Calculated properties

DFT (PBEsol) gives a neutral Al-on-Cu antisite (Al$_\text{Cu}$) in Al$_3$CuNiPt (space group P4mm, #99) (24-atom cell, chemical potentials of the pure elements) a formation energy of 1.2 eV.

r2SCAN meta-GGA gives a Si dopant on a P site (Si$_\text{P}$) in xenotime-type scandium phosphate (1/6 substitution) a total magnetic moment per cell of 0.993 μ_B and a largest atomic spin magnetic moment of 0.155 μ_B.

MACE-MPA-0 (machine-learned potential) predicts that ordered Mg$_{0.5}$Zn$_{0.5}$SnO$_3$ (space group R3, #146) has a formation energy per atom of -2.0 eV atom⁻¹.

DFT (PBE) gives ordered Ga$_{0.4}$Al$_{0.6}$(0 1 0) surface (space group C2/m, #12) (7.4-Å-thick slab) a workfunction of 4.0 eV.